DFT results

Compound  System  Method  Remark  Result
the reaction IrCp(CO)2* + O* → Ir(cyclo[CCHCHCHCH])(CO)2* + OH* on Ir(111) precovered with 7.4 O per nm²  1.61 nm² cell  harmonic transition-state theory on RPBE//rev-vdW-DF2  may be too fast, as any rise to the separated fragments isn't counted  log10 of the forward rate constant in site⁻¹ s⁻¹ at 200 °C and unit coverages -7.0; log10 of the forward rate constant in site⁻¹ s⁻¹ at 300 °C and unit coverages -3.5; log10 of the forward rate constant in site⁻¹ s⁻¹ at 400 °C and unit coverages -1.1
the reaction NH3* → NH2* + H* on Rh(211) precovered with 2.8 CH2CHCH2 per nm²  1.07 nm² cell  harmonic transition-state theory on RPBE//rev-vdW-DF2  -  base-10 logarithm of the forward reaction rate constant in s⁻¹ at 200 °C 0.2; base-10 logarithm of the forward reaction rate constant in s⁻¹ at 300 °C 2.4; base-10 logarithm of the forward reaction rate constant in s⁻¹ at 400 °C 4.0; log10 of the reverse rate constant in s⁻¹ at 300 °C, per site at unit coverages 3.5; log10 of the reactive sticking coefficient at 300 °C, neglecting site blocking by the layer -12.3
the reaction NH3* → NH2* + H* on Ru(0001) precovered with 2.9 CH2CHCH2 per nm²  1.02 nm² cell  harmonic transition-state theory on rev-vdW-DF2  this method missed its lab check on clean surfaces' barriers  base-10 logarithm of the forward reaction rate constant in s⁻¹ at 200 °C 5.7; base-10 logarithm of the forward reaction rate constant in s⁻¹ at 300 °C 7.1; base-10 logarithm of the forward reaction rate constant in s⁻¹ at 400 °C 8.1; log10 of the reverse rate constant in s⁻¹ at 300 °C, per site at unit coverages 1.5
the reaction CH2C(CH2)NH* → CH2C(CH2)N* + H* on Al-terminated NiAl(100)  -  harmonic transition-state theory on r2SCAN+rVV10//rev-vdW-DF2  the same calculation in rev-vdW-DF2 missed its lab check on barriers  base-10 logarithm of the forward reaction rate constant in s⁻¹ at 200 °C 0.2; base-10 logarithm of the forward reaction rate constant in s⁻¹ at 300 °C 2.5; base-10 logarithm of the forward reaction rate constant in s⁻¹ at 400 °C 4.1; log10 of the reverse rate constant in s⁻¹ at 300 °C, per site at unit coverages -4.2
reaction cyclo[C(CC)CHCHCHCH]* → CHCHCHCHCCC* on Mo(110) precovered with 10.7 O per nm²  A = 1.12 nm²  harmonic transition-state theory on rev-vdW-DF2  this method missed its lab check on clean surfaces' barriers; the layer rearranges into a higher form than its reference, and a lower one may exist; the layer has a lower arrangement that the search missed; the barrier may be far too high, as the path may not begin at the reactant's lowest pose  base-10 logarithm of the forward reaction rate constant in s⁻¹ at 200 °C -1.3; base-10 logarithm of the forward reaction rate constant in s⁻¹ at 300 °C 1.3; base-10 logarithm of the forward reaction rate constant in s⁻¹ at 400 °C 3.1; log10(k_−1/s⁻¹), reverse step, T = 300 °C 5.5
decomposition of adsorbed CH3NCH2 to adsorbed CH3N and adsorbed CH2 on Co/Si-terminated CoSi2(110)  -  harmonic transition-state theory on optB88-vdW//rev-vdW-DF2  the same calculation in rev-vdW-DF2 missed its lab check on barriers  base-10 logarithm of the forward reaction rate constant in s⁻¹ at 200 °C 3.6; base-10 logarithm of the forward reaction rate constant in s⁻¹ at 300 °C 5.3; base-10 logarithm of the forward reaction rate constant in s⁻¹ at 400 °C 6.5; log10 of the reverse rate constant in s⁻¹ at 300 °C, per site at unit coverages -2.2; log₁₀ of the surface reaction probability per collision from the gas phase at 300 °C 0.0
reaction Cu(hfac)(vtms)* + H* → Cu(vtms)* + Hhfac* on Al-terminated θ-CuAl2(001) precovered with 13.7 H per nm²  1.83 nm² cell, Hhfac: hexafluoroacetylacetone (enol), hfac: hexafluoroacetylacetonate, vtms: vinyltrimethylsilane, SiC5H12  harmonic transition-state theory on optB88-vdW//rev-vdW-DF2  the same calculation in rev-vdW-DF2 missed its lab check on clean surfaces' barriers; the surface itself rearranges; the layer rearranges into a higher form than its reference, and a lower one may exist; it may split as it lands; may include a further rebuilding of the surface; may be too fast, as any rise to the separated fragments isn't counted  log10 of the forward rate constant in site⁻¹ s⁻¹ at 200 °C and unit coverages -7.7; log10 of the forward rate constant in site⁻¹ s⁻¹ at 300 °C and unit coverages -3.9; log10 of the forward rate constant in site⁻¹ s⁻¹ at 400 °C and unit coverages -1.3
the reaction MoO2Br2* → MoOBr2* + O* on Si-terminated Mo3Si(110) precovered with 17.7 Mo per nm²  1.35 nm² cell  harmonic transition-state theory on RPBE//rev-vdW-DF2  it may split as it lands; the barrier may be too high, as the path starts above the reactants' lowest state; may be too fast, as any rise to the separated fragments isn't counted  base-10 logarithm of the forward reaction rate constant in s⁻¹ at 200 °C 6.1; base-10 logarithm of the forward reaction rate constant in s⁻¹ at 300 °C 7.2; base-10 logarithm of the forward reaction rate constant in s⁻¹ at 400 °C 8.0